compound  case  theory  remark  net Cu growth per cycle (300 °C) [atoms/nm²]  net Cu growth per cycle (400 °C) [atoms/nm²]
thermal ALD of Cu on Cu(111) from Cu(acac)2, then HCHO  doses: 10 Pa for 2 s then 100 Pa for 10 s, with 5 s purges, acac: acetylacetonate  a mean-field microkinetic model on rev-vdW-DF2 (worse than guessing on published processes)  this model missed its lab check; the precursor already loosens a ligand as it lands; the model has no sink for the precursor's carbon, so any that stays limits growth; self-limited growth, with solid C favoured  0.42  4.5